DFT results

gaseous InOF, name: fluorooxoindium by CCSD(T)//ωB97X-D3(BJ) (remark: not checked against measurements) → IP_vert 10.20 eV, ionization energy (adiabatic) 9.97 eV, vertical first electron affinity 1.09 eV, adiabatic electron affinity 1.96 eV, anion VDE 3.16 eV